First-principles data

Task: estimate the PBEsol result for a neutral Cu vacancy (site 2 of 2) in Ag3Cu4 (R3) (28-atom cell, Ag-rich).
Answer: formation energy 1.11 eV

Task: estimate the r2SCAN result for Cl_O (next to 1 Ga and 1 Ta) in Ba₄GaTaO₈ (Cmmm) (1 out of 24).
Answer: lattice constant a 5.860 Å, lattice constant b 13.22 Å, lattice constant c 5.850 Å, mean distance from the doped site to its 2 nearest neighbours 2.441 Å and change in volume per atom 3.204 %

Task: estimate the PBEsol result for Ru substituting for Ni in δ-Al3Ni2 (P-3m1) (1 in 12).
Answer: substitution energy 0.64 eV

Q: What does HSE06 give for the (001) surface of MgAgF4 (P21/c) (5.4 Å film) (remark: doubtful: it includes the strain energy of another functional's geometry)?
A: The surface energy is 0.41 J/m².

Q: What does r2SCAN give for Hf₃ZnGa₃ (C2/m)?
A: The shortest distance between two atoms is 2.415 Å.

Q: What does rev-vdW-DF2 give for Au substituting for Ti in Ti2C (I41/amd) (1 in 16) (remark: doubtful: it includes the strain energy of another functional's geometry)?
A: The substitution energy is 2.50 eV.

Task: estimate the PBEsol result for V_Si× in CaZnSi (P6₃/mmc) (relative to the pure elements, supercell of 54 atoms).
Answer: formation energy 2.18 eV

Q: What does r²SCAN+rVV10 give for a (001) slab of CaCo₄Sn₆ (I4̄2m) (13.9 Å thick film)?
A: The density of states within about 0.2 eV of the Fermi level is 0.557 states/eV per atom.

Q: What does PBEsol+DMFT give for Hᵢ× in CoI₃ (C2/m) (cell size N_atoms = 32)?
A: The largest lasting moment of a d shell in the paramagnet is 0.977 μB and the largest instantaneous moment of a d shell is 1.488 μB.

Q: What does r²SCAN+rVV10 give for Ge_P (site 3 of 3) in Ga₄Al₃P₇ (R3) (1 out of 21)?
A: The substitution energy is 2.00 eV.

Task: estimate the PBEsol result for a (010) slab of Tl₂PdClBr₃ (Amm2) (10.1 Å thick film).
Answer: ionization energy 5.08 eV

Q: What does PBEsol give for V_Cd× (site 2 of 3) in MgCd₃SeTe₃ (Pmm2) (relative to the pure elements, supercell of 32 atoms)?
A: The formation energy is 2.81 eV.

Task: estimate the r²SCAN+SOC result for Cd_Zn in Ir₃Zn (I4/mmm) (1 out of 8).
Answer: density of states within about 0.4 eV of the Fermi level 0.618 states/eV per atom

Task: estimate the HISS result for a (311) slab of cubic Pt₃Al (5.8 Å thick film) (remark: doubtful: the cells may differ in a second way, such as a distortion that only some of them made, so their differences needn't come from the stated change).
Answer: work function 5.21 eV

Q: What does PBEsol give for a (112̄0) slab of Ti₄C₂SSe (P6̄m2) (8.0 Å thick film)?
A: The work function is 3.88 eV.

Task: estimate the PBEsol+DMFT result for a neutral Sb-on-Fe antisite in BaFe4Sb12 (Im-3) (34-atom cell).
Answer: largest lasting moment of a d shell in the paramagnet 0.232 μB and largest instantaneous moment of a d shell 1.658 μB

Q: What does HISS give for LiIrBi₂O₆ (R3)?
A: The density of states within about 0.4 eV of the Fermi level is 0.268 states/eV per atom.

Q: What does PBEsol give for a (100) slab of BaRh₂Zn₂ (I4/mmm) (6.7 Å thick film)?
A: The density of states within about 0.2 eV of the Fermi level is 0.726 states/eV per atom.

Q: What does vdW-DF2 give for In_Mo (site 4 of 4) in ordered MoS₁.₇₅Te₀.₂₅ (P3m1) (1 out of 12) (remark: doubtful: it includes the strain energy of another functional's geometry)?
A: The substitution energy is 3.52 eV.

Q: What does SevenNet-0 (machine-learned potential) give for Si_Sn× in GeSi₄C₄Sn (I4̄) (relative to the pure elements, supercell of 40 atoms)?
A: The formation energy is -1.11 eV.

Q: What does WC give for a (112̄0) slab of AlBNP (P3m1) (9.5 Å thick film)?
A: The electron affinity is 3.49 eV.

Task: estimate the r2SCAN result for the (100) surface of HgTl4S2 (P-1) (3.9 Å film).
Answer: mean distance to the nearest neighbour 2.850 Å, distance between the film's outermost nuclei 3.000 Å and shortest distance between two atoms 2.749 Å

Q: What does PBE0-1/3 give for H_F (site 1 of 3) in Na₃ScF₆ (P2₁/c) (1 out of 24)?
A: The calculated widest gap near the Fermi level is 8.069 eV and the calculated gap between filled and empty levels is 8.069 eV.

Q: What does LDA give for La₂Ni₃P₄ (P4̄m2)?
A: The density of states within about 0.4 eV of the Fermi level is 0.410 states/eV per atom.

Task: estimate the r2SCAN result for Zn_Co (6-fold site) in mu-Ta₆Co₇ (1 out of 28).
Answer: substitution energy -0.14 eV

Q: What does r2SCAN give for V_Zn× (site 4 of 5) in CdZn₅SSe₅ (Cm) (relative to the pure elements, supercell of 36 atoms)?
A: The formation energy is 3.75 eV.

Task: estimate the LDA result for Hg_Cd (site 1 of 2) in ordered Mg₀.₂₅Cd₀.₇₅Te (Pmm2) (1 out of 12) (remark: doubtful: it includes the strain energy of another functional's geometry).
Answer: substitution energy 0.50 eV

Task: estimate the HISS result for the (010) surface of Mg2CdS2Se (Cmc21) (10.7 Å film).
Answer: ionization energy 7.14 eV

Task: estimate the PET-OMat-S (machine-learned potential) result for VNi2Ga (P4/mmm).
Answer: lowest optical phonon at the zone centre (negative if imaginary) 139.4 cm⁻¹

Task: estimate the PBEsol result for Pd₃Te (I4̄) (remark: without LO-TO splitting).
Answer: highest zone-center phonon 195 cm⁻¹

Task: estimate the PBEsol result for a (001) slab of RhPt₃In (~8 Å thick ({110} of the parent tetragonal lattice), outermost In replaced by Ga).
Answer: mean distance to the nearest neighbour 2.684 Å, height between the outermost atoms 5.732 Å and distance from a replaced site to the nearest atom of the rest of the film 2.641 Å

Task: estimate the PBEsol result for Sb_Au× (next to 5 In and 3 Sb) in Au₄In₃Sn₃Sb₂ (Cm) (relative to the pure elements, supercell of 36 atoms).
Answer: formation energy 1.32 eV